{"compound": "Li5La2Ni2N4", "space_group": "I4/mmm", "system": "double counting: following, kelvin: 600", "method": "PBEsol+DMFT at 600 K, paramagnetic", "gap in the paramagnetic DMFT spectral function [eV]": 0.0, "DMFT mass enhancement 1/Z": 1.8, "Sommerfeld coefficient γ per formula unit from DMFT [mJ/(mol K²)]": 35.5, "largest long-lived local moment along one axis in paramagnetic DMFT [Bohr magnetons]": 0.4, "max. local √⟨m_z²⟩ (DMFT) [Bohr magnetons]": 1.00}